Computed values

[hybrid DFT (HSE06)] wurtzite GaN, N_i defect, charge +1, spin 1, about Cs symmetry, nucleus: Ga with 4 N at 1.90 to 1.96 Å, 1.96 Å from the atom with the most spin, mean of 3 alike (remark: the isotropic part lacks core polarization): principal ⁶⁹Ga hyperfine value (smallest in size) = 35.5 MHz, principal ⁶⁹Ga hyperfine value (middle in size) = 35.9 MHz, principal ⁶⁹Ga hyperfine value (largest in size) = 67.9 MHz